Computed values

C$_5$H$_8$F$_4$N$_2$O (No. 15) (+0.75% equibiaxial strain in (001)) was studied in HSE06+D3(BJ), where its computed smallest direct gap equals 6.438 eV. Within HSE06, Mg$_2$RuH$_6$ (No. 225) is found to have a computed smallest direct gap of 4.567 eV.